Simulation summary

A Cl atom (in ClF2; bonded to 2 F, and to O of the surface) of reacted ClF3 (split into ClF2 (on O) and F (on Hf)) on F-terminated monoclinic HfO$_2$(001) (7.6 bridging F/nm²) (coverage 0.95 per nm²) was studied in r²SCAN ΔSCF on r²SCAN+rVV10 geometries (remark: not checked against measurements; one of several forms of this termination; the surface is metastable, as it has a lower form; other products may be lower), where its initial-state contribution to the chlorine 2p3/2 chemical shift from chlorine with 3 bonded fluorine neighbours in ClF$_3$ vapour equals -0.32 eV.
A Cl atom (bonded to W; Cl-W 2.27 Å; one of 2 alike) of intact adsorbed WCl5 on Mo(110) with half a monolayer of O adsorbed at three-fold hollows in a (2×1) pattern (coverage 0.89 per nm²) was studied in r²SCAN ΔSCF on r²SCAN+rVV10 geometries (remark: not checked against measurements; partly dissociated, with a bond stretched by over 18%; at best metastable, as a reacted form is lower), where its Cl 2p3/2 BE shift, initial-state part (adsorbate-free surface WF added, reference: Cl bonded to H in gas-phase HCl) equals -0.28 eV.
Within r²SCAN ΔSCF on r²SCAN+rVV10 geometries, a Cl atom (bonded to Cl) of intact adsorbed Cl2 on clean (110)-oriented In$_{0.5}$Ga$_{0.5}$As surface (coverage 0.69 per nm²) (remark: not checked against measurements; the alloy is an ordered stand-in; at best metastable, as a reacted form is lower) is found to have a chlorine 2p3/2 binding energy shift excluding final-state relaxation (measured from Cl bonded to one neighbouring Cl in Cl$_2$ vapour) of -2.51 eV.
A Cl atom (bonded to 2 F, and to O of the surface) of intact adsorbed ClF3 on hydroxylated anatase TiO2(001), with 4.7 terminal OH per nm² (coverage 0.78 per nm²) was studied in r²SCAN ΔSCF on r²SCAN+rVV10 geometries (remark: not checked against measurements; the real surface's full reconstruction is left out; partly dissociated, with a bond stretched by over 18%; functionals disagree widely), where its initial-state contribution to the chlorine 2p3/2 chemical shift from chlorine with 3 bonded fluorine neighbours in ClF$_3$ vapour equals -0.44 eV.